Ta3Co6AsP5 in P31m, middle pair by HSE06 (remark: doubtful: it includes the strain energy of another functional's geometry) -> pair binding energy (negative = bound) -0.031 eV